DFT results

## reaction HI* → H* + I* on Rh(111) precovered with 2.5 Me-amd per nm², 1.57 nm² cell, Me-amd: N,N'-dimethylacetamidinate
RPBE//rev-vdW-DF2 results
remark: the saddle is mainly another motion than the bond's breaking
E_a,rev (from separately adsorbed products): 2.11 eV

## the reaction HCHO* → HCO* + H* on Ru(0001) precovered with 1.9 chd per nm², 1.59 nm² cell, chd: 1,3-cyclohexadiene
r²SCAN+rVV10//rev-vdW-DF2 results
remark: the same calculation in rev-vdW-DF2 missed its lab check on clean surfaces' barriers; an adsorbed state may be short-lived
E_a,rev (from separately adsorbed products): 0.52 eV

## bond scission step SiH2I2* → SiHI2* + H* on the Co/Si-terminated (100) facet of CoSi at an initial coverage of 5.1 I* per nm², 1.17 nm² cell
optB88-vdW//rev-vdW-DF2 results
remark: the same calculation in rev-vdW-DF2 missed its lab check on clean surfaces' barriers; the layer rearranges into a higher form than its reference, and a lower one may exist; the search may have missed a lower arrangement of the layer
E_a,rev (from separately adsorbed products): 0.23 eV

## the reaction Si3H8* → SiH3SiH2SiH2* + H* on Si-terminated NiSi2(111) precovered with 5.2 CH2CHCH2 per nm², 1.15 nm² cell
RPBE//rev-vdW-DF2 results
remark: the surface itself rearranges; the layer has a lower arrangement that the search missed; the search may have missed a lower arrangement of the layer; the barrier may be too low, as DFT didn't follow the whole path
E_a,rev (from separately adsorbed products): 2.57 eV